Calculated properties

We ran r²SCAN on K3Zn2HF6 [I4/mmm] and found that its average atomic basin volume of potassium from Bader analysis is 18.5 Å³, its average atomic basin volume of zinc from Bader analysis is 9.1 Å³, its average atomic basin volume of hydrogen from Bader analysis is 8.3 Å³ and its average atomic basin volume of fluorine from Bader analysis is 14.5 Å³.
We ran r²SCAN on Y3Ag5Al6 [Immm] and found that its average atomic basin volume of yttrium from Bader analysis is 16.4 Å³, its average atomic basin volume of silver from Bader analysis is 27.0 Å³ and its average atomic basin volume of aluminum from Bader analysis is 14.7 Å³.
We ran r2SCAN+rVV10 on Sr2SbO2Te2 [C2/m] and found that its average atomic basin volume of strontium from Bader analysis is 18.7 Å³, its average atomic basin volume of antimony from Bader analysis is 18.8 Å³, its average atomic basin volume of oxygen from Bader analysis is 15.7 Å³ and its average atomic basin volume of tellurium from Bader analysis is 42.4 Å³.
When Mg2HfTaN4 [P2/m] is calculated with r²SCAN, the average atomic basin volume of magnesium from Bader analysis is 4.7 Å³, the average atomic basin volume of hafnium from Bader analysis is 10.2 Å³, the average atomic basin volume of tantalum from Bader analysis is 10.4 Å³ and the average atomic basin volume of nitrogen from Bader analysis is 14.0 Å³.
When K2PdU3O12 [R-3m] is calculated with r²SCAN, the average atomic basin volume of potassium from Bader analysis is 24.5 Å³, the average atomic basin volume of palladium from Bader analysis is 10.7 Å³, the average atomic basin volume of uranium from Bader analysis is 14.3 Å³ and the average atomic basin volume of oxygen from Bader analysis is 16.7 Å³.
When CaZn6Al [P4/mmm] is calculated with r²SCAN, the average atomic basin volume of calcium from Bader analysis is 14.6 Å³, the average atomic basin volume of zinc from Bader analysis is 19.6 Å³ and the average atomic basin volume of aluminum from Bader analysis is 12.4 Å³.
We ran r2SCAN+rVV10 on Ag2CdSnS4 [Pm] and found that its average atomic basin volume of silver from Bader analysis is 22.6 Å³, its average atomic basin volume of cadmium from Bader analysis is 19.9 Å³, its average atomic basin volume of tin from Bader analysis is 19.4 Å³ and its average atomic basin volume of sulfur from Bader analysis is 27.6 Å³.
We ran r²SCAN on NiIr2Ga3 [P4/mmm] and found that its average atomic basin volume of nickel from Bader analysis is 12.1 Å³, its average atomic basin volume of iridium from Bader analysis is 18.0 Å³ and its average atomic basin volume of gallium from Bader analysis is 10.5 Å³.
When Rb3TaTe4 [I-43m] is calculated with r2SCAN+rVV10, the average atomic basin volume of rubidium from Bader analysis is 30.9 Å³, the average atomic basin volume of tantalum from Bader analysis is 19.0 Å³ and the average atomic basin volume of tellurium from Bader analysis is 55.3 Å³.
We ran r²SCAN on CaRhF6 [C2/m] and found that its average atomic basin volume of calcium from Bader analysis is 12.1 Å³, its average atomic basin volume of rhodium from Bader analysis is 10.5 Å³ and its average atomic basin volume of fluorine from Bader analysis is 16.2 Å³.
When La5Au [Cm] is calculated with r²SCAN, the average atomic basin volume of lanthanum from Bader analysis is 34.7 Å³ and the average atomic basin volume of gold from Bader analysis is 34.4 Å³.
We ran r2SCAN+rVV10 on Pb3O2Br2 [Pnma] and found that its average atomic basin volume of lead from Bader analysis is 25.8 Å³, its average atomic basin volume of oxygen from Bader analysis is 13.8 Å³ and its average atomic basin volume of bromine from Bader analysis is 35.5 Å³.